Calculated properties

Compound  Symmetry  Theory  Unit cell dimension a [Å]  Cell parameter along the c axis [Å]  Density ρ [g/cm^3]  Mean nearest-neighbor separation [Å]
trigonal HgCd5S6  #156  PBEsol  4.130  20.16  5.326  2.524